When CdS (hexagonal, P63mc) is measured, the static permittivity is 8.9 (single crystal). PBEsol predicts that CdS (cadmium sulfide) (R3m) (remark: doubtful) has a static εr of 9.8.
MACE-MPA-0 (machine-learned potential) gives La2Zn2AsSbO2 (P4mm) an average volume per atom of 20.3 A^3/atom.
vdW-DF-cx gives NbAu4 intermetallic (I4/m) (uniaxial [001] strain of -2.4%) an electronic density of states near the Fermi level (within about 0.2 eV) of 1.014 states/eV per atom, an energy difference ΔE with respect to the unstrained lattice of 2.469 meV atom⁻¹ and an axial stress under uniaxial loading (tensile positive) of -1.212 GPa.
SCAN+rVV10 predicts that NbIO4F2 (P1) has an average electron effective mass of 1.04 mₑ.
TPSS gives Ga6P5Sb (P3m1) an average volume per atom of 21.9 A^3/atom.
PBEsol gives RuAl2 intermetallic (Fddd) (uniaxial [010] strain of +0.75%) a lowest q = 0 optical phonon frequency ν_opt (minus sign if imaginary) of 133.8 cm^-1.
r2SCAN gives BaZn2GaGe (barium zinc gallium germanide) (I-4m2) a formation energy from the elements of -0.36 eV/atom.
PBEsol predicts that AgAuCuSbS4 (P222) has a formation energy from the elements of 0.15 eV/atom.
TPSSh gives PdPtAgS3 (palladium platinum silver sulfide) (C2/m) an average volume per atom of 18.6 A^3/atom.
PET-OMAD-S (machine-learned potential) predicts that Zr6Ga2Al intermetallic (P-62m) has an average volume per atom of 20.3 A^3/atom.
r2SCAN gives GeAl2ZrO6 (P-3m1) a calculated energy band gap of 0.00 eV.
HSE06 gives MgCd2Hg2Se5 (magnesium cadmium mercury selenide) (I-4m2) (uniaxial [110] strain of -3.6%) a lowest q = 0 optical phonon frequency ν_opt (minus sign if imaginary) of 21.56 cm^-1.
MACE-MPA-0 (machine-learned potential) gives Ca2Sc6O (Fm-3m) a lowest q = 0 optical phonon frequency ν_opt (minus sign if imaginary) of 97.05 cm^-1.
TM gives Ru2IrSi3 (ruthenium iridium silicide) (P4/mmm) an average volume per atom of 12.6 A^3/atom.
In experiments on Fe3Ga (Fm-3m), the ordered moment is 2.18 μB (for Fe, 298 K, site D). WC gives D03 Fe3Ga an electronic density of states near the Fermi level (within about 0.2 eV) of 1.012 states/eV per atom, an average Fermi velocity of 2.387 10⁵ m/s, a near-EF spin polarization of -46.00 % and a largest single-site spin moment (m_max) of 2.436 Bohr magnetons.
PBEsol predicts that MoNi2Ga intermetallic (P4/mmm) (with the lattice vectors of MoNi2Al) (remark: doubtful) has an average Fermi velocity of 3.427 10⁵ m/s.
HSE06 predicts that GeSi4C (Cm) has a calculated energy band gap of 0.00 eV.
LDA predicts that Mg2ZrSO3 (Cm) (remark: doubtful) has a harmonic average of the effective mass of holes over crystal directions of 0.748 mₑ.
HSE06 gives Mg2CdZnO4 (magnesium cadmium zinc oxide) (R-3m) a calculated minimum vertical band gap of 3.424 eV.
HSE06 gives TiPdS2 (titanium palladium sulfide) (P-6m2) a calculated energy band gap of 0.00 eV.
PET-MAD-S 1.6 (machine-learned potential) predicts that SrCaNBr (R3m) has a bulk elastic modulus of 52 GPa.
LDA gives Rb5AuI4 (I4/mmm) (remark: without LO-TO splitting) a highest optical phonon frequency at Γ of 104 cm^-1.
rev-vdW-DF2 predicts that WC-type VN (P-6m2) has an electronic density of states near the Fermi level (within about 0.4 eV) of 0.241 states/eV per atom.
r2SCAN predicts that Ta2VSiC4 (P3m1) (remark: without LO-TO splitting) has a highest optical phonon frequency at Γ of 708 cm^-1.
vdW-DF3-opt1 gives Hf2TiSe6 (R-3) (+1.5% biaxial strain in the (0001) plane) (remark: doubtful: the gap is so narrow that the bands may be crossed or inverted) a calculated minimum vertical band gap of 0.566 eV.
HSE06 predicts that Cu2Ga2SeSTe2 (C2) has an average volume per atom of 24.0 A^3/atom.
HSE06 predicts that K2SbO3F (I4mm) (remark: doubtful) has a calculated minimum vertical band gap of 3.425 eV.
PBEsol gives TiMoCSi (Pmm2) an average volume per atom of 13.0 A^3/atom.
BLYP+D3 predicts that antifluorite Ca2Sn (uniaxial [001] strain of +2%) has an energy difference ΔE with respect to the unstrained lattice of 2.347 meV atom⁻¹ and an axial stress under uniaxial loading (tensile positive) of 1.083 GPa.
rVV10 predicts that Hf4Si3GeS4 (I-42m) has a bulk elastic modulus of 127 GPa.
PBEsol predicts that Cs2KBr3 (cesium potassium bromide) (P-3m1) has an average electron effective mass of 0.37 mₑ.
HSE12s gives HfSnS2Te2 (P3m1) a calculated energy band gap of 0.00 eV.